First-principles data

r2SCAN+rVV10 run on Se(10-10) (P3121)/HfO2(10-1) (P21/c) finished: work of interfacial separation = 0.507 J/m2, minimum interfacial distance = 2.05 Å, interface dipole = -0.0581 eV
r2SCAN+rVV10 run on R-3m Ge4As2Te7(0001) on P42/nmc ZrO2(101) finished: work of interfacial separation = 0.349 J/m2, minimum interfacial distance = 3.00 Å, interface dipole = -0.253 eV
r2SCAN+rVV10 with HSE06 band edges run on Rh2P(110) (Fm-3m)/RbCaF3(110) (Pm-3m) (remark: this method failed a lab check: a barrier's change between two metals on one substrate) finished: n-type Schottky barrier = 3.26 eV, p-type Schottky barrier = 5.46 eV
r2SCAN+rVV10 run on Mg(0001) (P63/mmc)/Lu2Si2O7(110) (C2/m) finished: minimum interfacial distance = 2.06 Å, interface dipole = 0.965 eV
r2SCAN+rVV10 run on Au(111) on La2SiO5(−101) (X1 oxyorthosilicate structure) (remark: this method failed a lab check: a work of adhesion's change between two substrates) finished: work of separation (WoS) = 0.720 J/m2, work of adhesion (capped at twice the metal surface energy) = 0.715 J/m2, wetting angle θ = 115 degrees
r2SCAN+rVV10 run on SrS(100) (Fm-3m)/Si(100) (Fd-3m) finished: minimum interfacial distance = 2.28 Å, interface dipole = -2.15 eV
r2SCAN+rVV10 run on Ni2SbTe2 bilayer (remark: this method failed a lab check: work of separation) finished: interlayer separation energy = 0.428 J/m2
r2SCAN+rVV10 run on Zr2Ni(211) (I4/mcm)/KHoS2(0001) (R-3m) (remark: this method failed a lab check: work of separation) finished: work of interfacial separation = 0.294 J/m2
r2SCAN+rVV10 run on MoO2(010) (P21/c)/ZrO2(111) (Fm-3m) finished: minimum interfacial distance = 1.80 Å, interface dipole = 1.08 eV
r2SCAN+rVV10 with HSE06 band edges run on Au(110) (Fm-3m)/MnO(100) (Fm-3m) (remark: this method failed a lab check: a barrier's change between two metals on one substrate) finished: n-type Schottky barrier = 1.47 eV, p-type Schottky barrier = 1.54 eV
DFT-r2SCAN run on a-Al0.6Si0.4O1.03N0.44 deposited on 4H-SiC (remark: a learned potential made the glass) finished: insulator mass density ρ = 2.58 g/cc, gate dielectric optical permittivity ε_opt = 2.73
r2SCAN+rVV10 run on MoO2(10-1) (P21/c)/Cu(100) (Fm-3m), lattice match 4 finished: work of interfacial separation = 1.43 J/m2, minimum interfacial distance = 1.87 Å, Φ(MoO2) − Φ(Cu) = 0.230 eV
r2SCAN+rVV10 run on Cmc21 Bi2GeO5(110) on Fd-3m Si(100), fit 2 finished: work of interfacial separation = 1.50 J/m2, minimum interfacial distance = 1.69 Å, interface dipole = -1.40 eV
r2SCAN+rVV10 with HSE06 band edges run on P4mm PbTiO3(100) on R-3m NaTmS2(10-14) (remark: 4f levels left out) finished: valence band offset ΔEv (positive if lower in NaTmS2) = -1.00 eV, conduction band offset ΔEc (positive if lower in NaTmS2) = -1.31 eV
r2SCAN+rVV10 run on TiC(100) (Fm-3m)/Rh(100) (Fm-3m) finished: work of interfacial separation = 3.59 J/m2, minimum interfacial distance = 2.12 Å, Φ(TiC) − Φ(Rh) = -0.582 eV
r2SCAN+rVV10 run on MnPt(110) (P4/mmm)/CdS(10-10) (P63mc) (remark: this method failed a lab check: work of separation) finished: work of interfacial separation = 1.44 J/m2
r2SCAN+rVV10 run on CaPtO3(010) (Cmcm)/MgCl2(0001) (P-3m1) finished: work of interfacial separation = 0.340 J/m2, minimum interfacial distance = 3.02 Å, interface dipole = -0.143 eV
r2SCAN+rVV10 run on Fd-3m LaNi2(110) on Pnma CaTiO3(100) finished: minimum interfacial distance = 1.90 Å, interface dipole = -1.57 eV
r2SCAN+rVV10 run on Pd(111) on Sr-terminated SrSnO3(010) (remark: this method failed a lab check: a work of adhesion's change between two substrates) finished: work of separation (WoS) = 1.07 J/m2, work of adhesion (capped at twice the metal surface energy) = 1.07 J/m2, wetting angle θ = 116 degrees
r2SCAN+rVV10 run on TiN(100) (Fm-3m)/Na3OCl(100) (Pm-3m) (remark: this method failed a lab check: work of separation) finished: work of interfacial separation = 1.66 J/m2
r2SCAN+rVV10 with HSE06 band edges run on I41/amd LuVO4(110) on R-3 Y6WO12(01-12) finished: valence band offset ΔEv (positive if lower in Y6WO12) = -0.741 eV, conduction band offset ΔEc (positive if lower in Y6WO12) = -0.737 eV
r2SCAN+rVV10 with HSE06 band edges run on P-3m1 Ge2Sb2Te5(0001) on P63/mmc MoTe2(0001) finished: valence band offset ΔEv (positive if lower in MoTe2) = 0.637 eV, conduction band offset ΔEc (positive if lower in MoTe2) = -0.239 eV
r2SCAN+rVV10 with HSE06 band edges run on B(10-11) (R-3m)/AlSb(111)B (F-43m) heterostructure finished: valence band offset ΔEv (positive if lower in AlSb) = -0.0631 eV, conduction band offset ΔEc (positive if lower in AlSb) = 0.435 eV
r2SCAN+rVV10 with HSE06 band edges run on NaCl(100) (Fm-3m)/KMgF3(100) (Pm-3m) heterostructure finished: valence band offset ΔEv (positive if lower in KMgF3) = 2.21 eV, conduction band offset ΔEc (positive if lower in KMgF3) = -0.906 eV